DFT results

At the RPBE at r²SCAN's lattice level, Al on Si's site next to a vacancy of O in alpha-quartz SiO2 (P3221) (charge +1, C1 symmetry) shows an average distance between the defect Al atom and 3 neighboring O atoms of 1.691 angstrom.
According to r²SCAN+rVV10, the reaction O-H* + HfCl4 → O-HfCl3* + HCl at a full inhibitor layer of (dimethylamino)trimethylsilane (bound by SiMe3(NMe2) + H* → SiC3H9* + C2H7N; 2.5 per nm²), less one molecule per cell, on amorphous Si2N2O (1.7 NH2/nm², 3.4 OH/nm², 3.4 NH/nm²) (1.18 nm² cell) (remark: not checked against measurements; its edge-sharing tetrahedra may be unusually reactive; one patch of a glass that a learned potential made; the slab has a lower form) has an E(adsorbed products) − E(separated reactants) of -0.53 eV and a reaction energy from the separated reactants to the separated products of -0.41 eV.
According to hybrid DFT (HSE06), Cu on Si's site in zinc-blende GeSi (F-43m) (remark: a lower state may be missing; this method missed its lab check on levels) has a zero-phonon transition energy for electron capture by the q = 0 defect of 0.76 eV, a reorganisation energy λ for electron capture by a centre of charge 0 of 0.15 eV, a mean phonon energy ħω for electron capture at q = 0 of 29 meV, a lower bound on the HR factor for electron capture at charge 0 of 5.3, a classical NMP barrier (e⁻ capture, initial charge state 0) of 0.59 eV and an emission peak energy for radiative electron capture in charge state 0 of 0.61 eV.
According to DFT (r2SCAN), an O atom (bonded to 1 In, 1 Ga and 1 Zn; 2.33 Å from the defect) at an O vacancy holding one H (charge +1; as H on metal; the missing O was bonded to 1 Ga and 3 Zn; nearest metals Ga at 1.8 Å, Zn at 2.1 Å, Zn at 2.3 Å, Zn at 2.8 Å and Zn at 2.9 Å) in InGaZnO4 (amorphous, quench rate = 270 K/ps) (remark: such values missed their lab check; a learned potential made the glass) has a ¹⁷O quadrupolar coupling constant C_Q of 5.50 MHz and a quadrupole asymmetry parameter η of 0.14.